Calculated properties

| compound | case | functional | remark | result |
|---|---|---|---|---|
| amorphous InGaZnO4 (a-InGaZnO4) | In atom (bonded to 6 O; 3.64 Å from the defect) at an O vacancy (charge +2; the missing O was bonded to 2 In, 1 Ga and 1 Zn; nearest metals In at 2.3 Å, In at 2.3 Å, Zn at 2.5 Å, Ga at 2.9 Å and Ga at 3.2 Å) | LAK on r²SCAN geometries | such values missed their lab check, which had only other elements; a learned potential made the glass | ¹¹⁵In C_Q 79 MHz |
| amorphous mixed oxide of indium, gallium and zinc in the atomic proportions 2:1:2 | In atom (bonded to 5 O at 2.08 to 2.28 Å), quenched structure 2, no defects | r²SCAN with semicore states | such values missed their lab check, which had only other elements; a learned potential made the glass | ¹¹⁵In C_Q 249 MHz |
| amorphous In-Ga-Zn oxide (In:Ga:Zn = 3:1:1) | In atom (bonded to 5 O; 3.30 Å from the defect) at interstitial H (charge -1; as H on metal; nearest metals Zn at 1.7 Å, In at 1.9 Å, Zn at 2.3 Å, In at 2.7 Å and In at 3.3 Å) | HSE06 on r²SCAN geometries | such values missed their lab check, which had only other elements; a learned potential made the glass; usually not the lowest form at this charge; includes a lasting rearrangement of the glass | ¹¹⁵In C_Q -242 MHz |
| amorphous mixed oxide of indium, gallium and zinc in the atomic proportions 5:1:6 | In atom (bonded to 4 O and 1 H; to 5 O without the defect; 2.17 Å from the defect) at interstitial H (charge -1; as H on metal; nearest metals In at 2.1 Å, In at 2.2 Å, In at 2.2 Å, In at 2.9 Å and Zn at 2.9 Å) | LAK on r²SCAN geometries | such values missed their lab check, which had only other elements; a learned potential made the glass; usually not the lowest form at this charge | ¹¹⁵In C_Q -239 MHz |
| amorphous mixed oxide of indium, gallium and zinc in the atomic proportions 4:2:3 | In atom (bonded to 5 O; to 6 O without the defect; 2.41 Å from the defect) at an O vacancy (charge +2; the missing O was bonded to 2 In, 1 Ga and 1 Zn; nearest metals Zn at 2.0 Å, In at 2.3 Å, In at 2.4 Å, Ga at 2.5 Å and Ga at 2.7 Å) | HSE06 on r²SCAN geometries | such values missed their lab check, which had only other elements; a learned potential made the glass; the sign means little, as η is near 1 | ¹¹⁵In C_Q -147 MHz |
| a-In-Ga-O (cation ratio In:Ga = 1:1) | In atom (bonded to 4 O; 3.20 Å from the defect) at an O vacancy holding one H (charge +1; as H on metal; the missing O was bonded to 3 In and 1 Ga; nearest metals Ga at 1.9 Å, In at 2.2 Å, In at 2.5 Å, In at 2.8 Å and In at 3.2 Å) | DFT-r2SCAN | such values missed their lab check, which had only other elements; a learned potential made the glass | ¹¹⁵In C_Q 271 MHz; quadrupolar asymmetry 0.52 |
| amorphous In-Ga oxide (In:Ga = 3:1) | In atom (bonded to 4 O and 1 H; to 5 O without the defect; 1.93 Å from the defect) at an O vacancy holding one H (charge -1; as H on metal; the missing O was bonded to 2 In and 1 Ga; nearest metals In at 2.0 Å, In at 2.0 Å, In at 3.4 Å, In at 3.4 Å and In at 3.5 Å) | DFT-r2SCAN | such values missed their lab check, which had only other elements; a learned potential made the glass; metals trap two of the electrons, and in HSE06 such forms are almost never as stable as charge +1 | ¹¹⁵In C_Q -110 MHz; quadrupolar asymmetry 0.22 |
| amorphous In2O3 (a-In2O3) | In atom (bonded to 4 O at 2.04 to 2.14 Å), quenched structure 3, no defects | HSE06 on r²SCAN geometries | such values missed their lab check, which had only other elements; a learned potential made the glass | ¹¹⁵In C_Q -218 MHz |
| amorphous mixed oxide of indium, gallium and zinc in the atomic proportions 4:1:1 | In atom (bonded to 5 O at 2.08 to 2.27 Å), quenched structure 2, no defects | DFT-r2SCAN | such values missed their lab check, which had only other elements; a learned potential made the glass | ¹¹⁵In C_Q -93 MHz; quadrupolar asymmetry 0.67 |
| amorphous In-Zn oxide (In:Zn = 1:1) | In atom (bonded to 5 O; 2.73 Å from the defect) at an O vacancy holding two H (charge +2; as one H on metal and a hydroxyl; the missing O was bonded to 3 In and 1 Zn; nearest metals Zn at 1.9 Å, In at 2.2 Å, In at 2.2 Å, In at 2.7 Å and Zn at 3.3 Å) | LAK on r²SCAN geometries | such values missed their lab check, which had only other elements; a learned potential made the glass; the structure isn't a minimum in HSE06 | ¹¹⁵In C_Q -258 MHz |
| a-In-Ga-O (cation ratio In:Ga = 2:1) | In atom (bonded to 4 O; to 5 O without the defect; 2.97 Å from the defect) at interstitial H (charge -1; as H on metal; nearest metals In at 1.9 Å, Ga at 2.4 Å, In at 2.6 Å, Ga at 2.9 Å and In at 3.0 Å) | HSE06 on r²SCAN geometries | such values missed their lab check, which had only other elements; a learned potential made the glass; usually not the lowest form at this charge | ¹¹⁵In C_Q -221 MHz |
| amorphous mixed oxide of indium, gallium and zinc in the atomic proportions 3:2:1 | In atom (bonded to 6 O and 1 H; to 6 O without the defect; 2.40 Å from the defect) at an O vacancy holding two H (charge 0; as two H on metals; the missing O was bonded to 2 In and 1 Zn; nearest metals In at 2.0 Å, Zn at 2.3 Å, In at 2.4 Å, Ga at 2.8 Å and Ga at 3.4 Å) | HSE06 on r²SCAN geometries | such values missed their lab check, which had only other elements; a learned potential made the glass | ¹¹⁵In C_Q 146 MHz |
| a-In-Zn-O (cation ratio In:Zn = 5:1) | In atom (bonded to 5 O; to 6 O without the defect; 2.22 Å from the defect) at an O vacancy (charge +2; the missing O was bonded to 4 In; nearest metals In at 2.1 Å, In at 2.2 Å, In at 2.4 Å, In at 2.8 Å and In at 3.6 Å) | LAK on r²SCAN geometries | such values missed their lab check, which had only other elements; a learned potential made the glass; the sign means little, as η is near 1 | ¹¹⁵In C_Q -234 MHz |
| amorphous mixed oxide of indium, gallium and zinc in the atomic proportions 2:1:3 | In atom (with a share of the trapped electrons; neighbours O at 2.11, 2.13 and 2.17 Å; nearest metal Zn at 2.63 Å; 1.23 Å from the defect) at an O vacancy (charge 0; the missing O was bonded to 1 In and 2 Zn; nearest metals In at 1.2 Å, Zn at 2.3 Å, Zn at 2.4 Å, In at 3.0 Å and Zn at 3.1 Å) | LAK on r²SCAN geometries | such values missed their lab check, which had only other elements; a learned potential made the glass; includes a lasting rearrangement of the glass; the sign means little, as η is near 1 | ¹¹⁵In C_Q -189 MHz; quadrupolar asymmetry 0.87 |
| amorphous mixed oxide of indium, gallium and zinc in the atomic proportions 2:1:1 | In atom (bonded to 6 O at 2.08 to 2.34 Å), quenched structure 2, no defects | LAK on r²SCAN geometries | such values missed their lab check, which had only other elements; a learned potential made the glass | ¹¹⁵In C_Q -166 MHz |
| amorphous mixed oxide of indium, gallium and zinc in the atomic proportions 2:2:1 | In atom (bonded to 6 O at 2.07 to 2.25 Å), quenched structure 7, no defects | HSE06 on r²SCAN geometries | such values missed their lab check, which had only other elements; a learned potential made the glass | ¹¹⁵In C_Q -151 MHz |
| amorphous mixed oxide of indium, gallium and zinc in the atomic proportions 3:1:2 | In atom (bonded to 5 O; 3.24 Å from the defect) at an O vacancy (charge +2; the missing O was bonded to 3 In and 1 Zn; nearest metals In at 2.4 Å, In at 2.4 Å, In at 2.4 Å, Zn at 2.9 Å and In at 3.2 Å) | LAK on r²SCAN geometries | such values missed their lab check, which had only other elements; a learned potential made the glass | ¹¹⁵In C_Q -165 MHz |
| a-In-Zn-O (cation ratio In:Zn = 1:2) | In atom (bonded to 5 O at 2.09 to 2.23 Å), quenched structure 2, no defects | LAK on r²SCAN geometries | such values missed their lab check, which had only other elements; a learned potential made the glass | ¹¹⁵In C_Q 192 MHz |